amorphous InGaZnO4 of low density (4.75 g/cm³), O atom (bonded to 1 Ga and 2 Zn at 1.83 to 2.02 Å), defect-free, quenched sample 5
functional: r2SCAN with semicore states
remark: such values missed their lab check; a learned potential made the glass
C_Q (e²qQ/h) of ¹⁷O: 5.24 MHz